carborundum (P6$_{3}$/mmc, no. 194), (10$\bar{1}$0) slab, 9.9 Å film by GGA-PBEsol -> E$_{surf}$ 3.34 J/m2 [measured: SiC (phase not stated): mean surface energy = 2.8 J/m² (ceramic)]
Mo$_{2}$Fe (Fmmm, no. 69), (001) slab, 19.3 Å film by SevenNet-0 (machine-learned potential) -> E$_{surf}$ 2.70 J/m2